First-principles data

calcium copper zinc phosphide Ca3Cu2Zn2P4 (space group P-3m1), (01-13) facet, terminated by Zn over P, from the bulk band edges / r2SCAN / ionization potential (IP) 3.2 eV
(110)-oriented wurtzite-derived Zn3MoN4 surface, terminated by Zn over N and Zn, from the bulk band edges / r2SCAN / ionization potential (IP) 5.6 eV
BaFeF4 (space group Cmc21), (010) surface, ending in F over F and Ba, from the bulk band edges / HSE06 / ionization potential (IP) 5.3 eV
barium hafnium titanium oxide Ba3Hf2TiO9 (space group P-3m1), (01-11) facet, terminated by Ba3O3 over Hf2TiO6, from the bulk band edges / r2SCAN / ionization potential (IP) 3.7 eV
barium aluminum sulfide Ba3Al2S6 (space group C2/c), (010) facet, terminated by Ba over 2 S, from the bulk band edges / HSE06 / ionization potential (IP) 4.4 eV
barium gadolinium palladium oxide BaGd2PdO5 (space group P4/mbm), (001) facet, terminated by half a plane of O over BaPd, from the bulk band edges / HSE06 / ionization potential (IP) 6.3 eV
(01-120)-oriented Al4 As4 Cd1 Se1 surface (space group R3m), terminated by Se over CdAl4As4, from the bulk band edges / r2SCAN / ionization potential (IP) 5.7 eV
RuIn3 (space group P42/mnm), (001) surface, ending in In over In, from the bulk band edges / HSE06 / ionization potential (IP) 3.9 eV
HgCd2SeS2 (space group Cmc21), (310) surface, ending in HgCd2SeS2 over HgCd2SeS2, from the bulk band edges / r²SCAN+rVV10 / ionization potential (IP) 6.1 eV
(001)-oriented Ag2 Ga2 Se3 Te1 surface (space group C2), terminated by Ag over Te, from the bulk band edges / HSE06 / ionization potential (IP) 5.6 eV
barium silver telluride BaAg4Te3 (space group P4/mmm), (100) facet, terminated by half a plane of Ag2Te2 over BaAg2Te, from the bulk band edges / HSE06 / ionization potential (IP) 5.3 eV
titanium selenide Ti2Se9 (space group P-1), (10-1) facet, terminated by Se over Se and Se, from the bulk band edges / r²SCAN+rVV10 / ionization potential (IP) 5.4 eV